First-principles data

According to r2SCAN, Li2PdGe (space group F-43m) has a bulk modulus B of 82 GPa.